AlN(101̄0) with every top-layer Al capped by one F and every top-layer N capped by one H, recoil ejection of AlF from the surface, 14.74 eV center-of-mass recoil of AlF along the outward normal, with its Al atom 1.56 Å below the highest atom and 3 Al-N bonds to the substrate, cell area 0.93 nm², T = 0 K, one trajectory by r²SCAN molecular dynamics → largest slab-atom displacement at the moment the ejected AlF comes clear 1.07 Å
initially bare TiN(100), then modified (added H: 16.8 per nm²), recoil ejection of NH3 from the surface, kick along the outward normal to the group NH3 as a whole, which has 1 N-Ti bond to the surface and whose N lies 0.49 Å below the highest atom, 0.71 nm² cell at 0 K, one trajectory after a recoil of 1.636 eV by r²SCAN molecular dynamics (remark: may be off, as the trajectory didn't conserve energy well) → largest slab-atom displacement at the moment the ejected NH₃ comes clear 0.17 Å
HCl-modified H:Si₀.₅Ge₀.₅(100)-(2×1) (3.3 added HCl/nm², originally one H per dimer atom), recoil ejection of SiHCl from the surface, 5.953 eV center-of-mass recoil of SiHCl along the outward normal, with its Si atom 3.49 Å below the highest atom and 2 Si-Ge bonds to the substrate, cell area 1.22 nm², T = 0 K, one trajectory by r²SCAN molecular dynamics → largest slab-atom displacement at the moment the ejected SiHCl comes clear 0.94 Å